With DFT-HSE06, we obtain for Ba2SrTeO6 (R-3) a static dielectric constant of 17.6. Calculations on AgCu4Hg8Ga3S16 (I-4) with DFT-HSE06 yield a calculated band gap of 0.00 eV. Calculations on the (123) surface of La3Au9In2 (Immm) with DFT-r2SCAN yield a surface energy of 0.82 J/m². With r2SCAN+rVV10, we obtain for MgCdGe2As4 (I-4) a net magnetic moment of 0.00 μB per atom. With the study of adsorption in HSE06+D4 (starting from r2SCAN's structures), we obtain for the orthorhombic Cr2B (013) surface an adsorption energy of H by HSE06+D4 of -0.85 eV, an adsorption energy of N by HSE06+D4 of -0.90 eV and an adsorption energy of H less that of N by HSE06+D4 of 0.05 eV. With DFT-r2SCAN, we obtain for Al8GeO14 (Pmc2_1) a density of 3.21 g/cm³, an energy above competing phases of 96 meV/atom and a cohesive energy of 6.17 eV/atom. With DFT-r2SCAN, we obtain for Nd2CuTe4 (P2_1) (remark: 4f moments left out) a net magnetic moment of 0.00 μB per atom. Calculations on BeZnGe2As4 (I-4) with DFT-r2SCAN yield a net magnetic moment of 0.00 μB per atom.